DFT results

SG4 predicts that InGaSb2O8 (space group P-1) has a volume per atom of 11.6 Å³ per atom. r2SCAN-L gives ordered PbGe0.5Sn0.5 (space group P3m1, #156) (-0.8% biaxial strain in the (0001) plane) a density of states within about 0.2 eV of the Fermi energy of 0.174 states/eV per atom.